DFT results

crystal & symmetry & theory & remark & Pugh's ratio B/G & speed of longitudinal sound waves [km/s] & transverse sound velocity [km/s] & average sound velocity [km/s] & θ$_{D}$ [K] & κ$_{L}$,min [W/(m·K)] \\
\hline
ordered Hf$_{0.5}$Ti$_{0.5}$Sb$_{0.5}$As$_{0.5}$ & P6$_{3}$mc & DFT-r2SCAN & metallic, and in good metals electrons carry most of the heat & 1.70 & 4.88 & 2.80 & 3.11 & 339 & 0.78 \\
MoRh2Pt2 & C2/m & DFT-r2SCAN & metallic, and in good metals electrons carry most of the heat & 2.14 & 5.42 & 2.91 & 3.25 & 396 & 1.0 \\
MgMnCu4 & F-43m & DFT-r2SCAN & metallic, and in good metals electrons carry most of the heat & 2.32 & 5.16 & 2.70 & 3.02 & 377 & 1.0 \\
La$_{2}$Ru$_{2}$Sn$_{2}$C & C2/m & DFT-r2SCAN & metallic, and in good metals electrons carry most of the heat & 2.13 & 4.30 & 2.31 & 2.58 & 273 & 0.63 \\
ScSe$_{2}$S & Cmcm & r²SCAN+rVV10 & metallic, and in good metals electrons carry most of the heat & 1.93 & 4.67 & 2.58 & 2.88 & 315 & 0.74 \\
Sr3Au5 & Cmcm & DFT-r2SCAN & metallic, and in good metals electrons carry most of the heat & 2.19 & 2.56 & 1.37 & 1.53 & 153 & 0.33 \\
CuAuO$_{2}$ & R$\bar{3}$m & DFT-r2SCAN & metallic, and in good metals electrons carry most of the heat & 3.31 & 4.82 & 2.24 & 2.52 & 330 & 1.0 \\
Sr$_{2}$AlVO$_{6}$ & Fm$\bar{3}$m & DFT-r2SCAN & - & 1.53 & 8.20 & 4.85 & 5.37 & 720 & 2.0 \\
double perovskite Sr$_{2}$YRuO$_{6}$ & - & DFT-r2SCAN & - & 2.08 & 6.63 & 3.59 & 4.00 & 498 & 1.3 \\
Sr$_{2}$RuTaO$_{6}$ & Fm$\bar{3}$m & DFT-r2SCAN & - & 2.44 & 6.39 & 3.29 & 3.69 & 471 & 1.3 \\
Pd$_{5}$CuAu$_{4}$ & P4/mmm & DFT-r2SCAN & metallic, and in good metals electrons carry most of the heat & 4.00 & 3.93 & 1.70 & 1.92 & 229 & 0.65 \\
FeTeCl$_{7}$ & P1 & r²SCAN+U+rVV10 & - & 1.86 & 2.66 & 1.49 & 1.66 & 162 & 0.34 \\